{"compound": "In3Ge", "space_group": "Fm-3m, #225", "method": "MACE-MPA-0 (machine-learned potential)", "volume [Å³ per atom]": 25.2}
{"compound": "CaSc2HfO6", "space_group": "P4/mmm, #123", "method": "DFT (PBEsol)", "computed smallest direct gap [eV]": 1.735}
{"compound": "TiTa2NbCo8", "space_group": "R3m, #160", "system": "uniaxial strain ∥ [0001]: -0.8%", "method": "DFT (PBEsol)", "mean transverse strain [%]": 0.203}
{"compound": "tetragonal zirconium oxide sulfide", "system": "(001) biaxial strain, ε = +2%", "method": "hybrid DFT (HSE06)", "computed smallest direct gap [eV]": 1.783}
{"compound": "Co9Cu5", "space_group": "P3m1, #156", "system": "(0001) biaxial strain, ε = -2.4%", "method": "DFT (PBEsol)", "density of states within about 0.4 eV of the Fermi level [states/eV per atom]": 0.879, "spin polarisation near the Fermi level [%]": -51.24, "largest spin moment on one atom [μB]": 1.622, "energy relative to the unstrained cell [meV/atom]": 19.76, "mean in-plane stress, positive in tension [GPa]": -12.84}
{"compound": "FeOCl-type zirconium nitride bromide", "system": "(001) biaxial strain, ε = +0.8%", "method": "PBE+D3(BJ)", "remark": "doubtful", "hole mass (harmonic mean over directions) [m_e]": 0.670}
{"compound": "SnHfO3", "space_group": "R-3, #148", "system": "(0001) plane strained biaxially by +3%, remaining dimensions unchanged", "method": "r2SCAN+rVV10", "hole mass (harmonic mean over directions) [m_e]": 0.597, "energy relative to the unstrained cell [meV/atom]": 20.23, "mean in-plane stress, positive in tension [GPa]": 6.366}
{"compound": "WMo3S3Se5", "space_group": "P3m1", "system": "+0.8% biaxial strain in the (0001) plane", "method": "GLLB-SC", "hole mass (harmonic mean over directions) [m_e]": 0.962}
{"compound": "SnSi9C2", "space_group": "Cm, #8", "method": "DFT-LDA", "volume [Å³ per atom]": 17.0}
{"compound": "Pb2ZrNbO6", "space_group": "P4/mmm, #123", "system": "at a pressure of 12 GPa", "method": "DFT (r2SCAN)", "change in volume [%]": -5.672}
{"compound": "Cd2Si2P3I3", "space_group": "Cm, #8", "method": "MACE-MPA-0 (machine-learned potential)", "remark": "doubtful: it includes the strain energy of another functional's geometry", "energy of formation [eV per atom]": -0.11}
{"compound": "WMo3S3Te5", "space_group": "Pm", "system": "-0.8% biaxial strain in the (001) plane", "method": "HSE06@PBE", "computed smallest direct gap [eV]": 1.472}